Computed values

* MgInSnAs3 [Imm2, orthorhombic], (116)-oriented surface: r²SCAN+rVV10 surface energy 0.74 J/m²
* Co7Al3 [C2/m], (31-2) surface: DFT (r2SCAN) surface energy 2.24 J/m²
* Ho3Ga8 [Immm, orthorhombic], (110)-oriented surface: DFT (r2SCAN) surface energy 0.94 J/m²
* Li2WO4 [Fd-3m, cubic], (100)-oriented surface: DFT (r2SCAN) (remark: may be polar) surface energy 2.79 J/m²
* RbK2BiSe3 [P2_13, cubic], (210)-oriented surface: r²SCAN+rVV10 surface energy 0.41 J/m²
* CuCd2ZnS4 [I-42m, tetragonal], (211)-oriented surface: DFT (r2SCAN) surface energy 0.49 J/m²
* Tb5NiBi2 [Pnma, orthorhombic], (011)-oriented surface: DFT (r2SCAN) surface energy 0.84 J/m²
* SrLa3Cr2Ru2O12 [P1, triclinic], (111)-oriented surface: DFT (r2SCAN) surface energy 1.45 J/m²
* NiGe2O6 [P4_2/mnm, tetragonal], (210)-oriented surface, spin-paired calculation: DFT (r2SCAN) surface energy 1.32 J/m²
* Ta6WFe6 [R-3m], (10-14) surface: DFT (r2SCAN) surface energy 3.10 J/m²
* ZrNbNi6 [Cmmm, orthorhombic], (100)-oriented surface, spin-paired calculation: DFT-PBEsol surface energy 2.49 J/m²
* CrRhO3 [R-3, rhombohedral], (10-14)-oriented surface: r²SCAN+U surface energy 1.90 J/m²
* Mg15NiO16 [P4_2/mmc, tetragonal], (001)-oriented surface, spin-paired calculation: DFT (r2SCAN) (remark: perhaps lowered by a distortion) surface energy 0.45 J/m²
* HfPd [Cmcm, orthorhombic], (111)-oriented surface: DFT (r2SCAN) surface energy 1.69 J/m²
* ScNiAl [Imma, orthorhombic], (121)-oriented surface, spin-paired calculation: DFT (r2SCAN) surface energy 1.83 J/m²
* NiGa4 [I4/mmm], (001) surface, no spin: DFT (r2SCAN) surface energy 0.71 J/m²
* ScNiB2 [Cmcm, orthorhombic], (131)-oriented surface, spin-paired calculation: DFT (r2SCAN) surface energy 2.22 J/m²
* LiSiB [P-6m2, hexagonal], (10-10)-oriented surface: DFT (r2SCAN) surface energy 0.97 J/m²
* Li2B6O9F2 [Cc, monoclinic], (11-1)-oriented surface: DFT (r2SCAN) surface energy 0.57 J/m²
* Mo2Ni21B7 [Fm-3m, cubic], (110)-oriented surface: DFT (r2SCAN) surface energy 2.51 J/m²
* Mg2HgSn3I12 [P-1, triclinic], (011)-oriented surface: DFT (r2SCAN) surface energy 0.07 J/m²
* Ti2TcFe [R-3m], (10-11) surface: DFT (r2SCAN) surface energy 2.65 J/m²
* Ta2VO6 [I4_1/amd, tetragonal], (100)-oriented surface: DFT (r2SCAN) surface energy 1.07 J/m²
* B6AsP5 [P31m, trigonal], (20-21)-oriented surface: DFT (r2SCAN) (remark: may be polar) surface energy 2.30 J/m²